DFT results

silver vanadium phosphorus oxide (space group C2/m) | DFT (r2SCAN) | closest P–O contact distance 1.53 angstrom | closest V–O contact distance 1.62 angstrom | closest Ag–O contact distance 2.24 angstrom
IrNi2Ti3 (space group Cmmm) | DFT (r2SCAN) | closest Ti–Ni contact distance 2.46 angstrom | closest Ti–Ir contact distance 2.60 angstrom
CrRu2V5 (space group I4/mmm) | DFT (r2SCAN) | closest V–Cr contact distance 2.54 angstrom | nearest-neighbour spacing d(V–V) 2.54 angstrom | closest V–Ru contact distance 2.59 angstrom
V3Mn2Al3 (space group Immm) | DFT (r2SCAN) | closest V–Mn contact distance 2.55 angstrom | closest Mn–Al contact distance 2.57 angstrom | nearest-neighbour spacing d(V–V) 2.67 angstrom | nearest-neighbour spacing d(Al–Al) 2.68 angstrom
Mg2NbO6Sc (space group R3) | DFT (r2SCAN) | closest Nb–O contact distance 1.92 angstrom | closest Mg–O contact distance 2.02 angstrom | closest Sc–O contact distance 2.02 angstrom
Au7Bi2In2Sn (space group C2/m) | DFT (r2SCAN) | closest Au–In contact distance 2.67 angstrom | closest Au–Bi contact distance 2.93 angstrom | closest Au–Sn contact distance 2.93 angstrom
InOSc3 (space group Pm-3m) | DFT (r2SCAN) | closest Sc–O contact distance 2.22 angstrom | closest Sc–In contact distance 3.14 angstrom
Ga3Pt2Sc2Sn (space group Cm) | DFT (r2SCAN) | closest Pt–Ga contact distance 2.56 angstrom | closest Pt–Sn contact distance 2.68 angstrom | closest Sc–Pt contact distance 2.78 angstrom